DFT results

## rhombohedral Ta$_2$Zn$_3$Ga$_{14}$Ge [R$\bar{3}$m]
r²SCAN results
mean ε2 of the transitions between bands from 800 to 2500 nm: 80.3
mean absorption of a small sphere in water from 700 to 1350 nm: 2.2 μm² per μm³
mean absorption of a small sphere in water from 400 to 700 nm: 6.9 μm² per μm³

## cubic Ir$_3$In$_3$Ge$_4$ [Im$\bar{3}$m], (1 0 0) slab
r²SCAN results
work function: 4.24 eV

## BaNiO₃ (barium nickelate) [P6₃cm], temperature: 300
r²SCAN+U results
lattice thermal conductivity along c at 300 K by the Boltzmann equation in r2SCAN+U: 39.52 W/(m K)

## cubic Zn$_3$WN$_4$ [P$\bar{4}$3m], temperature: 300
r²SCAN results
lattice thermal conductivity along c at 300 K by the Boltzmann equation in r2SCAN: 41.97 W/(m K)

## BaIn2P2 [P63/mmc], carriers: electrons
HSE results
electron mass in HSE06, in the lightest direction: 0.16 mₑ
electron mass in HSE06, in the heaviest direction: 0.19 mₑ
assured density-of-states mass of the electrons in HSE06: 0.11 mₑ
complexity factor of the electrons in HSE06: 0.9
assured complexity factor of the electrons in HSE06: 0.9
least vertical distance from the electrons' band to the next, near its edge, in HSE06: 0.01 eV

## hexagonal TaBeB [P6$_3$/mmc]
r²SCAN results
density: 11.26 g/cm³
energy above competing phases: 18 meV/atom
cohesive energy: 6.69 eV/atom
states at Fermi level: 0.08 per eV per atom

## hexagonal NbAl$_5$ [P6$_3$22]
r²SCAN results
density: 3.93 g/cm³
energy above competing phases: 90 meV/atom
cohesive energy: 4.30 eV/atom
states at Fermi level: 0.69 per eV per atom

## trigonal Ge$_2$Sb$_2$TeSe$_4$ [P$\bar{3}$m1]
HSE06+D3 results
theoretical least direct gap: 0.60 eV
density: 6.30 g/cm³

## AlB2-type titanium diboride
r²SCAN results
energy of formation: -1.11 eV/atom
measured: formation enthalpy = -70 kcal/mol (298 K)

## orthorhombic CaTi$_2$O$_5$ [Cmcm]
G0W0 with the Bethe-Salpeter equation (from r²SCAN) results
energy of the lowest direct exciton by G0W0 and the Bethe-Salpeter equation: 3.88 eV
theoretical binding energy of the exciton that the optical gap counts: 0.55 eV

## Li2BeSiO4 [C2221]
r²SCAN results
energy of formation: -2.82 eV/atom

## monoclinic Ba$_4$SrGe$_2$N$_6$ [Cc], (1 1 $\bar{2}$) slab
r²SCAN results
surface energy: 0.69 J/m2

## CaLuHf2N4 [Imma], (110) surface
r²SCAN results
surface energy: 1.33 J/m2

## trigonal Ta$_4$MoSe$_{10}$ [P$\bar{3}$m1]
r²SCAN+rVV10 results
energy of formation: -0.84 eV/atom

## monoclinic hexaindium heptasulfide (In$_6$S$_7$) [P2$_1$/m]
Boltzmann equation in r²SCAN results
share of the lattice thermal conductivity that is tunnelling between modes at 300 K by the Boltzmann equation in r2SCAN: 41.16 %
ratio of the best direction's lattice thermal conductivity to the worst's at 300 K by the Boltzmann equation in r2SCAN: 2.32
lattice thermal conductivity in its worst direction at 300 K by the Boltzmann equation in r2SCAN: 0.44 W/(m K)
mean width of the phonons, as a share of their frequency, at 300 K by the Boltzmann equation in r2SCAN: 6.02 %
mean lattice thermal conductivity at 300 K by the Boltzmann equation in r2SCAN: 0.68 W/(m K)

## tetragonal Rb$_2$AgI [P4/mmm]
r²SCAN+rVV10 results
volume: 47.5 Å³/atom